DFT results

Q: What does r2SCAN give for hexagonal PtSrSb in P6̄m2?
A: The mean atomic volume is 26.9 Å^3/atom.

Task: estimate the HISS result for monoclinic Zr₂ScN₃ in C2/m.
Answer: mean atomic volume 11.6 Å^3/atom